Calculated properties

LC-ωPBE-D3(BJ)/SMD//B3LYP-D4 predicts that the reaction in water of the NH2O⁻ anion with the silicon nitride model compound Si(NHSiH3)2F-NHSiH3 to break the Si–N bond (plus 3 explicit H2O, etchant conc. 1 M, proceeding associatively) (remark: this method missed its lab check) has a free energy of the pre-reaction complex with respect to the isolated reactants at 25 °C of 17.8 kJ mol⁻¹, a Gibbs free energy of the first intermediate (adduct) relative to the separated reactants at 25 °C of -19.8 kJ mol⁻¹, a Gibbs free energy of the second intermediate (adduct) relative to the separated reactants at 25 °C of 28.4 kJ mol⁻¹, a G(TS3, Si-N breaking) − ΣG(isolated reactants) at 25 °C of 44.8 kJ mol⁻¹ and a product-complex free energy at 25 °C, referenced to the free reactants of -47.6 kJ mol⁻¹.
ωB97M-V without VV10//ωB97X-D3(BJ) gives gaseous Ga(OH)2 (name: dihydroxogallium) (remark: not checked against measurements) a mean static electronic polarizability ⟨α⟩ of 6.44 Å3.
HSE06 (partly with r2SCAN force constants) + T-matrix and Boltzmann transport gives Ba_Ga in zinc-blende gallium monoarsenide (1E20 defects/cm3 of charge -1, Ba relaxes away from the ideal site, phonon scattering by carriers not included) (remark: the same calculation in r2SCAN missed its lab check on dopants that give free carriers; from a small supercell, whose images affect the defect strongly; rough, as an atom is too loosely held to be harmonic) a lattice thermal conductivity κL at 300 K in the mass-only approximation for defect scattering of 34.7 W/mK.
harmonic transition-state theory on r2SCAN+rVV10//rev-vdW-DF2 predicts that the reaction C2* → 2 C* on Si/Ti-terminated C54-TiSi2(131) (axes a < b < c) (remark: the same calculation in rev-vdW-DF2 missed its lab check on barriers; the saddle has no imaginary mode on a rigid slab; the surface itself rearranges; a much lower path may exist) has a log10(kf/s⁻¹) at 200 °C of -5.9, a log10(kf/s⁻¹) at 300 °C of -2.6 and a log10(kf/s⁻¹) at 400 °C of -0.2.
r2SCAN on r2SCAN+rVV10 geometries gives reacted CO2 (inserted into a surface Si-Si bond) on dimerized Si(100) (2×1) fully covered by OH/H pairs, one per dimer, with the OH groups in line along one side of the row (adsorbed at an areal density of 0.85/nm²) (remark: other products may be lower) a vacuum level (VL) shift due to the adsorbate, referenced to the adsorbate-free surface of 0.27 eV.
harmonic transition-state theory on RPBE//rev-vdW-DF2 gives the reaction Ni(tmeda)Cl2* + Al* → Ni(tmeda)Cl* + AlCl* on Al/Ni-terminated NiAl(110) (tmeda: tetramethylethylenediamine) a log10 of the forward reaction rate per site in s⁻¹ at unit coverages and 200 °C of 12.5, a log10 of the forward reaction rate per site in s⁻¹ at unit coverages and 300 °C of 12.5, a log10 of the forward reaction rate per site in s⁻¹ at unit coverages and 400 °C of 12.5 and a log10 of the reverse rate constant in s⁻¹ at 300 °C, per site at unit coverages of -4.6.
ωB97M-V with measured sublimation enthalpies gives the reaction MoH2Cp2(g) + 5 HCHO(g) → Mo(s) + 5 C2H2(g) + 5 CO(g) + 6 H2(g) (remark: this method missed its lab check) a 298 K reaction enthalpy of 9.27 eV.
binary-encounter-Bethe (BEB) theory on Hartree-Fock orbitals with an ωB97M-V threshold gives gaseous SnFBr (name: bromofluorotin) (remark: not checked against measurements) an electron-impact total ionization cross section (TICS) at 100 eV of 8.04 Å², an electron-impact total ionization cross section (TICS) at 200 eV of 6.24 Å², an electron-impact total ionization cross section (TICS) at 500 eV of 3.62 Å² and an electron-impact total ionization cross section (TICS) at 1000 eV of 2.18 Å².